{"formula": "H-decorated regular Ge-Ge bond near the Ge(001)/nitrided GeO2 interface", "case": "d_int = 1.1 Å (in Ge, from interface #2)", "xc": "HSE06", "remark": "one site in one model; shallow levels aren't counted; the passivant doesn't stay bonded at the defect; the defect moves or rebonds away from this site; its depth differs with its charge", "energetically favored charge state with EF at the VBM of germanium [e]": 1, "stable charge state at the Ge CBM [e]": -1}